Task: estimate the PBEsol+DMFT at 600 K with a fixed double counting, paramagnetic result for ZrTiFe4 [F-43m] (double counting: fixed, bands: pbesol, kelvin: 600).
Answer: paramagnetic DMFT band gap 0.0 eV, DMFT mass enhancement 2.05, linear specific-heat coefficient γ (DMFT, per f.u.) 64.0 mJ/(mol K²), largest PM-state long-lived site magnetic moment along one axis calculated with DMFT 0.90 μ_B and largest single-axis instantaneous local moment from dynamical mean-field theory 2.02 μ_B

Q: What does PBEsol give for VPdZn6 [P4/mmm]?
A: The largest site-resolved magnetic moment is 1.45 μ_B, the magnetic polarization J is 0.00 T, the magnitude of the spin polarisation P at the Fermi energy is 0.00 % and the E(lowest non-FM order) − E(FM) is -45 meV per magnetic atom.

Task: estimate the r²SCAN+rVV10 result for NiAuO2(NO3) [P-1].
Answer: calculated density 5.46 g/cm³, decomposition energy (negative if stable) 107 meV atom⁻¹ and cohesive energy (E_coh) 3.90 eV/atom

Task: estimate the r2SCAN result for the scandium manganese silicide ScMnSi [P4/nmm].
Answer: calculated density 4.24 g/cm³, cohesive energy (E_coh) 4.62 eV/atom and electronic DOS g(EF) 0.693 per eV per atom
Experimentally, ScMnSi (Fe2P type, P-62m) has a density of 4.44 g/cm³ (X-ray density, X-ray diffraction).

Q: What does r2SCAN give for the (110) surface of Fr3ScF6 [Fm-3m]?
A: The γ_surf is 0.24 J/m^2.

Task: estimate the r2SCAN result for Ag3Al [Pm-3m] (no spin).
Answer: formation energy from the elements -0.02 eV/atom

Q: What does r²SCAN+U give for AlMo(BO3)2 [Pnn2]?
A: The largest site-resolved magnetic moment is 1.78 μ_B, the magnetic polarization J is 0.00 T and the E(lowest non-FM order) − E(FM) is -4 meV per magnetic atom.

Q: What does r²SCAN+rVV10 give for Mo3PN4 [P-42c]?
A: The formation energy from the elements is -0.22 eV/atom.

Task: estimate the r²SCAN+rVV10 result for Fr2Te [Fm-3m].
Answer: calculated density 5.23 g/cm³ and decomposition energy (negative if stable) 24 meV atom⁻¹

Q: What does r2SCAN give for the ruthenium osmium oxide RuOs3O8 [Immm]?
A: The volume per atom is 10.6 Å³ per atom.

Q: What does AFQMC on cohesion (against r²SCAN+rVV10) give for MoAgAsS [R3m]?
A: The cohesive energy correction ΔE_coh from AFQMC is 0.13 eV/atom.

Q: What does r²SCAN+U give for the magnesium vanadium oxide Mg11V5O16 [R-3m]?
A: The shear modulus of elasticity is 126 GPa and the E is 305 GPa.